{"formula": "AlB2-type HfB2", "sg": "P6/mmm", "case": "+1% uniaxial strain along [0001]", "xc": "AM05", "remark": "without LO-TO splitting", "top optical phonon [cm-1]": 847}
{"formula": "Mg6Pt2Ag", "sg": "P-3m1", "xc": "HSE06 hybrid DFT", "remark": "without LO-TO splitting", "top optical phonon [cm-1]": 315}
{"formula": "NbVO5", "sg": "P4/nmm", "xc": "PET-MAD-S 1.6 (machine-learned potential)", "remark": "without LO-TO splitting", "top optical phonon [cm-1]": 969}
{"formula": "Ti2VAu", "sg": "P42/mmc", "xc": "DFT (PBEsol)", "remark": "without LO-TO splitting", "top optical phonon [cm-1]": 355}
{"formula": "Cd4S2SeTe", "sg": "P3m1", "case": "ε = -3% along [0001], all other strain components zero", "xc": "DFT (PBEsol)", "remark": "without LO-TO splitting", "top optical phonon [cm-1]": 295}
{"formula": "RhAgIr6", "sg": "P4/mmm", "xc": "DFT (PBEsol)", "remark": "without LO-TO splitting", "top optical phonon [cm-1]": 228}
{"formula": "Zr2FeRh", "sg": "Cmmm", "xc": "MACE-MPA-0 (machine-learned potential)", "remark": "without LO-TO splitting", "top optical phonon [cm-1]": 221}
{"formula": "CsO2I", "sg": "C2/c", "xc": "r2SCAN meta-GGA", "remark": "without LO-TO splitting", "top optical phonon [cm-1]": 703}
{"formula": "Pt8Sn", "sg": "I4/mmm", "xc": "GFN1-xTB (tight binding)", "remark": "without LO-TO splitting", "top optical phonon [cm-1]": 159}
{"formula": "Zr3Rh2Cu", "sg": "P4/mmm", "xc": "SevenNet-0 (machine-learned potential)", "remark": "without LO-TO splitting", "top optical phonon [cm-1]": 145}
{"formula": "Ca2PdAu3Ga2", "sg": "P3m1", "xc": "DFT (PBEsol)", "remark": "without LO-TO splitting", "top optical phonon [cm-1]": 217}
{"formula": "PbCd4S3Se2", "sg": "I4mm", "xc": "PET-OMAD-S (machine-learned potential)", "remark": "without LO-TO splitting", "top optical phonon [cm-1]": 280}
{"formula": "CrIr2Ni9", "sg": "P4/mmm", "xc": "DFT (PBEsol)", "remark": "without LO-TO splitting", "top optical phonon [cm-1]": 282}
{"formula": "Cu4Cd3PbBi4", "sg": "P-43m", "xc": "PET-OMAD-S (machine-learned potential)", "remark": "without LO-TO splitting", "top optical phonon [cm-1]": 142}
{"formula": "SrFeAl2", "sg": "Cmcm", "xc": "DFT (PBEsol)", "remark": "not the ground state; without LO-TO splitting", "top optical phonon [cm-1]": 327}
{"formula": "Cr6WSi", "sg": "Pm-3", "xc": "SevenNet-0 (machine-learned potential)", "remark": "without LO-TO splitting", "top optical phonon [cm-1]": 327}
{"formula": "Ti4Nb5", "sg": "P-3m1", "xc": "PET-MAD-S 1.6 (machine-learned potential)", "remark": "without LO-TO splitting", "top optical phonon [cm-1]": 216}
{"formula": "Sc2In2C", "sg": "R-3m", "xc": "DFT (PBEsol)", "remark": "without LO-TO splitting", "top optical phonon [cm-1]": 500}
{"formula": "C2N2O6Se2", "sg": "C2/c", "xc": "MACE-MPA-0+D3(BJ) (machine-learned potential)", "remark": "doubtful: it relaxed to a cell whose proportions differ from the given one's by over 8%; without LO-TO splitting", "top optical phonon [cm-1]": 1449}
{"formula": "Sr2SnBi2", "sg": "Immm", "xc": "PET-OMAD-S (machine-learned potential)", "remark": "without LO-TO splitting", "top optical phonon [cm-1]": 130}
{"formula": "MgCrRh2", "sg": "P4/mmm", "xc": "DFT (PBEsol)", "remark": "without LO-TO splitting", "top optical phonon [cm-1]": 315}
{"formula": "Ta5W3", "sg": "Im-3m", "xc": "HSE06 hybrid DFT", "remark": "without LO-TO splitting", "top optical phonon [cm-1]": 196}
{"formula": "PbTeO3", "sg": "P21/c", "xc": "MACE-MPA-0 (machine-learned potential)", "remark": "without LO-TO splitting", "top optical phonon [cm-1]": 706}
{"formula": "NaIn2Br3", "sg": "Immm", "xc": "GAM", "remark": "without LO-TO splitting", "top optical phonon [cm-1]": 122}